{"formula": "C6H6_ad + O_ad → cyclo[CCHCHCHCHCH]_ad + OH_ad on Mo(110)", "xc": "optB88-vdW//rev-vdW-DF2", "remark": "not checked against measurements", "reaction energy at infinite separation of the adsorbed species [eV]": 1.32}
{"formula": "surface reaction CH3C(CH3)NH_ads → CH3C(CH3)N_ads + H_ads on TiN(100), N/Ti termination", "xc": "RPBE//rev-vdW-DF2", "remark": "not checked against measurements", "reaction energy at infinite separation of the adsorbed species [eV]": 0.49}
{"formula": "reaction Ti(CH3CH(CH3)O)2* + H* → Ti(CH3CH(CH3)O)* + CH3CH(CH3)OH* on Al-terminated γ-TiAl(110)", "xc": "RPBE//rev-vdW-DF2", "remark": "this method puts whole depositions too far uphill; may include the slab's own magnetism", "reaction energy at infinite separation of the adsorbed species [eV]": 1.67}
{"formula": "NHN* → N2* + H* on Rh(111)", "xc": "r2SCAN+rVV10//rev-vdW-DF2", "remark": "not checked against measurements; the slab's lower magnetic state isn't used", "reaction energy at infinite separation of the adsorbed species [eV]": -1.15}
{"formula": "the reaction NH3* + O* → NH2* + OH* on Mo/N-terminated β-Mo2N(001)", "xc": "rev-vdW-DF2", "remark": "not checked against measurements; the program warned about an electronic state", "reaction energy at infinite separation of the adsorbed species [eV]": 0.11}
{"formula": "splitting of surface-bound SiClF2 into surface-bound SiClF and one fluorine adatom on the silicon/titanium-terminated (131) face of C54 TiSi2 (a-axis shortest, c-axis longest)", "xc": "r2SCAN+rVV10//rev-vdW-DF2", "remark": "not checked against measurements", "reaction energy at infinite separation of the adsorbed species [eV]": -0.43}
{"formula": "Ge(110)-H surface", "case": "reaction H(g) + H* → H2(g) (abstraction by a radical) at a surface Ge atom, slab model with a 1.36 nm² lateral cell", "xc": "HSE06-D3(BJ)//r2SCAN+rVV10", "remark": "not checked against measurements", "net reaction energy including product desorption, from separated reactants to separated products [eV]": -1.38, "reaction energy to the adsorbed product state, referenced to the separated reactants, before desorption [eV]": -1.44, "energy needed to release the adsorbed product into the gas phase [eV]": 0.06}
{"formula": "amorphous HfO2 surface bearing 6.7 OH groups per nm²", "case": "reaction O-[C3H9Si]* + HfCpCl3 → O-Hf(C5H5)Cl2* + [C3H9Si]Cl (HfCpCl3 = trichloro(cyclopentadienyl)hafnium) at a full inhibitor layer of (dimethylamino)trimethylsilane (bound by SiMe3(NMe2) + H* → SiC3H9* + C2H7N; 2.5 per nm²), 1.19 nm² of surface per supercell", "xc": "rev-vdW-DF2//r2SCAN+rVV10", "remark": "not checked against measurements; one patch of a glass that a learned potential made", "net reaction energy with reactants and products at infinite separation [eV]": 0.39}